Within PBE, LaFe3Si2 (P6/mmm) (no spin) is found to have a total energy with respect to the ferromagnetically initialised solution of 112.0 meV per Fe atom. Al$_{8}$Fe$_{4}$Zr (I4/mmm, no. 139) (nonmagnetic calculation) was studied in LDA (remark: doubtful: it includes the strain energy of another functional's geometry), where its total energy with respect to the ferromagnetically initialised solution equals 113.1 meV per Fe atom. L12 Fe3Ga (Pm-3m) (no spin) was studied in PBE (remark: doubtful: it includes the strain energy of another functional's geometry), where its total energy with respect to the ferromagnetically initialised solution equals 487.4 meV per Fe atom. Within r2SCAN, ThFe2 (Fd-3m) (no spin) (remark: doubtful: it includes the strain energy of another functional's geometry) is found to have a total energy with respect to the ferromagnetically initialised solution of 518.1 meV per Fe atom. Within LAK, FeNbO$_{4}$ (Cmmm, no. 65) (ferromagnetic (010) planes stacked antiferromagnetically) (remark: doubtful: it includes the strain energy of another functional's geometry) is found to have a total energy with respect to the ferromagnetically initialised solution of -7.33 meV per Fe atom. Within WC, BaF$_{4}$Fe (Cmc2$_{1}$, no. 36) (nonmagnetic calculation) is found to have a total energy with respect to the ferromagnetically initialised solution of 1592 meV per Fe atom. Fe$_{2}$O$_{14}$P$_{4}$Sr (P$\bar{1}$, no. 2) (nonmagnetic calculation) was studied in PBE (remark: doubtful: it includes the strain energy of another functional's geometry), where its total energy with respect to the ferromagnetically initialised solution equals 1452 meV per Fe atom. FeHfO$_{6}$Sr$_{2}$ (Fm$\bar{3}$m, no. 225) (nonmagnetic calculation) was studied in r2SCAN, where its total energy with respect to the ferromagnetically initialised solution equals 901.8 meV per Fe atom.